Calculated properties

Formula	Symmetry	System	Method	Result
CdS₃TeZn₃	R3m, No. 160	-	LDA	elastic stiffness c13 42.24 GPa; elastic stiffness c33 111.5 GPa; elastic stiffness c44 22.06 GPa; Voigt-Reuss-Hill Poisson ratio ν_VRH 0.332; longitudinal acoustic velocity (polycrystalline average) 4.523 km/s; S-wave velocity of the polycrystalline material 2.269 km/s
AuCuZn₂	Pmmn, No. 59	-2.4% biaxial strain in the (001) plane, other dimensions held	PBEsol	lowest ω_opt(Γ) (< 0 if imaginary) 74.02 cm⁻¹